First-principles data

CaMg₂N₂O₈ (space group P-3) by r2SCAN meta-GGA => enthalpy of formation -1.38 eV atom⁻¹